Simulation summary

Crystal & Symmetry & Case & Functional & Result \\
\hline
Pt3IrSi4 & Pm, no. 6 & +1.2% equibiaxial strain in (010) & PET-MAD-S 1.6 (machine-learned potential) & V/N 15.1 A^3/atom \\
smithsonite (zinc carbonate) & R-3c, no. 167 & - & DFT-PBE & electron effective mass 0.66 m0 \\